Computed values

When O (C2/m) is calculated with DFT-LDA, the lowest Γ-point phonon frequency excluding acoustic modes (imaginary reported as negative) is 48.47 cm⁻¹. When Ir$_2$CuAl (P4mm) (in the Ag$_2$CuAl lattice) is calculated with r2SCAN+SOC, the density of states within about 0.2 eV of the Fermi energy is 0.810 states/eV per atom and the average Fermi velocity is 3.035 10⁵ m/s. We ran r2SCAN meta-GGA on Ag$_9$Cu (P4/mmm) and found that its lattice parameter a is 2.864 Å, its lattice constant c is 20.36 Å, its ρ$_{calc}$ is 10.28 g/cc and its mean nearest-neighbour distance is 2.813 Å. When stannite Cu2HgSnSe4 (I-42m) is calculated with HSE06 hybrid DFT, the computed lowest direct bandgap is 0.342 eV. In experiments on it, the band gap is 0.17 eV (stannite, 300 K, direct). When Ar (Pm-3n) is calculated with r2SCAN+D3(BJ) (remark: without LO-TO splitting), the highest optical phonon frequency at Γ is 106 cm⁻¹. We ran DFT (PBEsol) on Mg$_3$S$_2$Se (R3m) and found that its mean atomic volume is 24 Å^3/atom. We ran DFT (PBEsol) on HgGa7 (Fm-3m) and found that its incompressibility is 60 GPa. We ran HSE06 hybrid DFT on BaCaSn (P$\bar{1}$) and found that its density of states within about 0.4 eV of the Fermi energy is 0.655 states/eV per atom and its highest zone-center phonon frequency of the computed cell is 156.0 cm⁻¹. We ran r2SCAN+SOC on Ca$_2$Ag$_3$Au$_3$Ga$_4$ (Imm2) and found that its density of states within about 0.4 eV of the Fermi energy is 0.314 states/eV per atom and its energy of mixing ΔE$_{mix}$ (reference states: CaAg$_3$Ga$_2$ and CaAu$_3$Ga$_2$, both in space group Cmmm) is -25.87 meV atom⁻¹. We ran HISS on Sn$_5$SSe$_3$Te (R3m) (+1.5% strain along [0001], no Poisson relaxation) (remark: doubtful: a control may not isolate what it is meant to, or may not be quite as described) and found that its computed band-gap energy is 0.4 eV. We ran r2SCAN meta-GGA on ScPt3Al2 (P4/mmm) (on the lattice of ScIr3Al2) and found that its c-axis resistivity–mean free path product is 17.71 10⁻¹⁶ Ω m². We ran DFT (PBEsol) on CaZr$_2$Co$_2$ (I4/mmm) and found that its computed band-gap energy is 0.0 eV.